Computed values

With HSE06, we obtain for K2PdH4F8 (P-1) a calculated band gap of 4.15 eV.
Calculations on Ca2ZnMoN4 (I-4) with HSE06 yield a calculated band gap of 3.46 eV.
Calculations on Ba2PbHfO6 (Fm-3m) with r²SCAN yield a calculated band gap of 2.86 eV.
With HSE06, we obtain for In2AlAsTe3 (Pm) a calculated band gap of 0.48 eV.
Calculations on LiHS (lithium hydrosulfide) (Ama2) with HSE06 yield a calculated band gap of 4.57 eV.
With r2SCAN+rVV10, we obtain for Ga(NH3)H3 (ammonia gallane) (R3m) a calculated band gap of 4.73 eV.
Calculations on Ca2PdTiO6 (P21/c) with HSE06 yield a calculated band gap of 1.79 eV.
With HSE06, we obtain for TlBiO2 (P2) a calculated band gap of 2.40 eV.
Calculations on Li10Sc3TeBr17 (I-4c2) with r²SCAN yield a calculated band gap of 2.55 eV.
Calculations on wurtz-stannite Cu2CdSiSe4 with HSE06 yield a calculated band gap of 1.57 eV.
Calculations on Ba3GeSeS4 (R3m) with rev-vdW-DF2 yield a calculated band gap of 2.24 eV.
Calculations on Li2CdGeO4 (I-42m) with HSE06 yield a calculated band gap of 3.93 eV.
With HSE06, we obtain for TeO2 (P21/c) a calculated band gap of 3.27 eV. As measured, TeO2 (amorphous) has an optical gap of 3.37 eV.
Calculations on CsAgZrTe3 (Cmcm) with HSE06 yield a calculated band gap of 0.32 eV.
Calculations on scheelite-type yttrium arsenate with HSE06 yield a calculated band gap of 6.23 eV.
Calculations on Y(CO3)F (P-62c) with GW (G0W0 from r2SCAN) yield a calculated band gap of 8.11 eV.